* La<sub>5</sub>GeSe<sub>4</sub> (I4/m, #87), neutral V<sub>La</sub> (next to 2 Ge and 4 Se), 30-atom host supercell: HSE D(E) averaged from about 0.4 eV below to about 0.4 eV above E<sub>F</sub> 0.338 states/eV per atom
* B2 PtAl (Pm-3m, #221), (110) surface plane, t<sub>film</sub> = 10.8 Å: r²SCAN surface formation energy 1.07 J/m^2
* Hf4FePt (P4/mcc), (101) surface, 6.3 Å film: r²SCAN E<sub>vac</sub> − E<sub>F</sub> 3.88 eV
* SrPdAgSi<sub>2</sub> (I-4m2, #119): r²SCAN+rVV10 (remark: doubtful: it includes the strain energy of another functional's geometry) E<sub>form</sub> -0.52 eV/atom